the gas-phase reaction YCl → Y + Cl was studied in PBE0-D3(BJ), where its Y-Cl distance to the leaving ligand in the reactant equals 2.382 Å, its total Wiberg-Mayer bond order to the leaving ligand equals 1.13, its relaxed force constant of the bond that breaks equals 207 N/m, its Bader charge on the leaving ligand in the reactant equals -0.73 e and its electronic dissociation energy to unrelaxed fragments equals 509 kJ/mol.